{"compound": "La2Hf2O5Te2", "space_group": "I4/mmm", "system": "for T = 600 K", "method": "r2SCAN+rVV10", "single-grain lattice thermal conductivity κ_l (a axis, 100 nm grain) [W/m·K]": 3.6, "lattice contribution to the thermal conductivity along b within one grain of size 100 nm [W/m·K]": 3.6, "lattice thermal conductivity along the c axis within a single 100 nm grain [W/m·K]": 0.85}
{"compound": "Sr2MnAs2", "space_group": "Ibam", "method": "r2SCAN+rVV10", "rms vibrational amplitude of Sr in the a direction at 298 K [Å]": 0.111, "b-axis RMS displacement of Sr at 298 K [Å]": 0.104, "rms displacement of Sr along c at 298 K [Å]": 0.099, "rms vibrational amplitude of Mn in the a direction at 298 K [Å]": 0.094, "b-axis RMS displacement of Mn at 298 K [Å]": 0.101, "rms displacement of Mn along c at 298 K [Å]": 0.094}
{"compound": "RuSbAs", "space_group": "Pmn21", "method": "r2SCAN", "electron–LO-phonon coupling constant α_e": 0.332, "binding energy of the electron polaron [meV]": 10, "electron-polaron mass m_pol [m_0]": 0.79, "effective longitudinal optical phonon frequency [meV]": 31}
{"compound": "AgGa5Te8", "space_group": "C2", "system": "electrons", "method": "HSE06 + SOC", "Seebeck coefficient (1e+18 cm⁻³ doping, 300 K) [μV/K]": -266, "Seebeck coefficient (1e+19 cm⁻³ doping, 300 K) [μV/K]": -117, "Seebeck coefficient (1e+20 cm⁻³ doping, 300 K) [μV/K]": -51}
{"compound": "Ba2MoO3F4", "space_group": "Cc", "method": "r2SCAN", "maximum polar LO phonon wavenumber [cm⁻¹]": 952}
{"compound": "Ba4FeTi2O10", "space_group": "Cmce", "system": "for T = 300 K", "method": "r2SCAN+U", "lattice thermal conductivity κ_L [W/m·K]": 1.9, "phonon thermal conductivity of the isotopically pure crystal [W/m·K]": 1.9, "lattice thermal conductivity of a polycrystal with 100 nm grains [W/m·K]": 1.6, "phononic thermal diffusivity [mm²/s]": 0.83, "volumetric heat capacity at constant volume [MJ/(m³ K)]": 2.29, "specific-heat-weighted anharmonic phonon linewidth in percent of frequency": 2.9}
{"compound": "MgCd3O4", "space_group": "P-43m", "method": "r2SCAN", "heat capacity per unit mass at constant volume and 298 K [J/(g K)]": 0.385}
{"compound": "Ta2O5", "space_group": "Cmcm", "method": "r2SCAN", "phonon cutoff frequency [cm⁻¹]": 931, "highest zone-center longitudinal optical phonon frequency [cm⁻¹]": 931, "phonon band centre [cm⁻¹]": 387, "Debye temperature Θ_D based on the mean phonon frequency ⟨ω⟩ [K]": 742, "max. phononic bandgap width [cm⁻¹]": 0, "energy of zero-point lattice vibrations [meV atom⁻¹]": 71.9}
{"compound": "lead sulphite", "space_group": "P21/m", "method": "r2SCAN", "rms vibrational amplitude of O in the a direction at 298 K [Å]": 0.118, "b-axis RMS displacement of O at 298 K [Å]": 0.127, "rms displacement of O along c at 298 K [Å]": 0.137}
{"compound": "Zr7O11N2", "space_group": "P1", "method": "r2SCAN", "remark": "signs depend on the cell's orientation", "NLO coefficient d11 [pm/V]": -0.61, "NLO coefficient d22 [pm/V]": 0.54, "NLO coefficient d23 [pm/V]": -0.17, "NLO coefficient d16 [pm/V]": 0.03}
{"compound": "Sc6RhTe2", "space_group": "P-62m", "method": "r2SCAN", "remark": "has imaginary modes", "most negative phonon frequency [cm⁻¹]": -58, "phonon cutoff frequency [cm⁻¹]": 262}
{"compound": "Cd2TeSe", "space_group": "I-42d", "method": "r2SCAN", "hole Fröhlich coupling constant": 0.77, "dimensionless Fröhlich coupling strength for conduction electrons": 0.33}